Formula & Symmetry & System & Theory & Remark & Result \\
\hline
monoclinic hafnium oxide & - & S_O, O site with 3 Hf ligands, mean bond length 2.08 Å, net spin moment 1 μB when the charge is +1 and 0 μB when it is 0 & HISS & it has rearranged away from the named sites; one charge is never the lowest (negative U); the host also self-traps holes; such values missed their lab check & 0 K emission peak width (FWHM) for capture of a VBM hole by the 0 charge state 0.46 eV \\
Si (silicon) & - & Au_Si–H_i, N↑ − N↓ equivalent to 1 μB at q = -1 and 0 μB at q = -2 & HISS & such values missed their lab check & 0 K emission peak width (FWHM) for capture of a VBM hole by the -2 charge state 0.11 eV \\
monoclinic ZrO2 & P21/c & Re on Zr's site, net spin 0 μB at charge -3 and 1 μB at charge -4, in a metastable form at charge -3 & HISS & one charge is never the lowest (negative U); a lower electronic state was found; the host also self-traps holes; such values missed their lab check & 0 K emission peak width (FWHM) for capture of a VBM hole by the -4 charge state 0.51 eV \\
beta-gallium oxide & - & As_O, O sublattice position coordinated by 3 Ga atoms, mean separation 1.91 Å, total spin magnetization 1 μB (charge state +2), 0 μB (charge state +1), metastable state of the +1 defect & DD-r2SCAN & one charge is never the lowest (negative U); the host also self-traps holes; such values missed their lab check & 0 K emission peak width (FWHM) for capture of a VBM hole by the +1 charge state 0.51 eV \\
GaN (gallium nitride) & - & Ga_N, N↑ − N↓ equivalent to 3 μB at q = +1 and 2 μB at q = 0 & HSE06 & such values missed their lab check & 0 K emission peak width (FWHM) for capture of a VBM hole by the 0 charge state 0.38 eV \\
beta-silicon nitride & P63/m & Si_N, N site with 3 Si ligands, mean bond length 1.73 Å, net spin moment 1 μB when the charge is +2 and 0 μB when it is +1 & DD-r2SCAN & such values missed their lab check & emission FWHM at 0 K for electron capture in charge state +2 0.67 eV \\
quartz (silica) & P3221 & P_Si–V_O, net spin moment: 1 μB for charge 0, 0 μB for charge -1, metastable defect configuration for charge -1 & DD-r2SCAN & such values missed their lab check & emission FWHM at 0 K for electron capture in charge state 0 0.67 eV; 0 K emission peak width (FWHM) for capture of a VBM hole by the -1 charge state 0.64 eV \\
alpha-alumina & R-3c & Ru_Al, N↑ − N↓ equivalent to 2 μB at q = +1 and 1 μB at q = 0 & DD-r2SCAN & such values missed their lab check & emission FWHM at 0 K for electron capture in charge state +1 0.75 eV; 0 K emission peak width (FWHM) for capture of a VBM hole by the 0 charge state 0.72 eV \\